Rb2Sn2O3 (space group I213) by evGW0 from r2SCAN => minimum vertical QP gap in eigenvalue-only self-consistent GW with fixed W (evGW0) 3.08 eV